Calculated properties

* W deposition on an W(110) substrate by thermal ALD with sequential exposures to W(CH3)6 and then CH3CH(CH3)OH, doses: 10 Pa for 2 s then 100 Pa for 10 s, with 5 s purges: a mean-field microkinetic model on r²SCAN+rVV10//rev-vdW-DF2 (worse than guessing on published processes) (remark: this model missed its lab check; the model has no sink for the precursor's carbon, so any that stays limits growth; saturation is unsure, as dense layers rebuild the surface; no growth of W, with solid C favoured; that may be false, as this functional puts deposition too far uphill) net W growth per cycle (100 °C) 0.00 atoms/nm², net W growth per cycle (200 °C) 0.00 atoms/nm², net W growth per cycle (300 °C) 0.00 atoms/nm², net W growth per cycle (400 °C) 0.00 atoms/nm²